Ra3AuH5 (P63/mmc) by r2SCAN → density 7.32 g/cm³, energy above competing phases 57 meV/atom, cohesive energy 2.68 eV/atom
Li5ScO4 (P2/m) by r2SCAN → density 2.73 g/cm³, energy above competing phases 27 meV/atom, cohesive energy 4.79 eV/atom
B11 TiAu (P4/nmm) by r2SCAN → energy of formation -0.47 eV/atom
δ-MoN (P63mc), (30-31) surface by r2SCAN → surface energy 2.44 J/m2